Calculated properties

| formula | case | theory | remark | transition-state energy (relative to the separated reactants) [eV] |
|---|---|---|---|---|
| pristine (100) surface of TiN | reaction [C4H9S]* + MoOCl4 → Cl* + [C4H9S]MoOCl3* at a full inhibitor layer of butanethiol (bound by BuSH → C4H9S* + ½ H2; 5.6 per nm²), less one molecule per cell,, 1.78 nm² cell | rev-vdW-DF2//r2SCAN+rVV10 | not checked against measurements; the reference layer relaxed to a lower form; the top may be a constrained point on the way into the layer | -0.45 |